DFT results

Calculations on YGa₃(0001) (P6₃/mmc) (4.5 Å film) with PBE yield a theoretical energy gap of 0.00 eV.